Simulation summary

| crystal | space group | functional | heat of formation [eV atom⁻¹] |
|---|---|---|---|
| monoclinic ordered Cd0.8Mg0.2S0.6Te0.4 | Cm, #8 | r²SCAN | -0.80 |